the aqueous cleavage of the Zr-O bond of ZrF3-OZr(OH)3 (a cluster model of ZrO2) by water, 3 further explicit waters, in pure water, hydrolysis by ωB97M-V/SMD//B3LYP-D4 (remark: this method missed its lab check; the metal has fewer neighbors than in many solids, so may react far more easily than its film; the metal may hold too few waters; ωB97M-V's barriers on metals are below measured ones; forms with a further bridge, which can be much lower, were left out) → continuum solvation term of the activation Gibbs energy ΔG‡ at 25 °C -1.2 kJ/mol, ΔZPE‡ at 25 °C -3.5 kJ/mol, thermal enthalpy contribution to the Gibbs free energy of activation at 25 °C 0.0 kJ/mol, −TΔS‡ at 25 °C -1.1 kJ/mol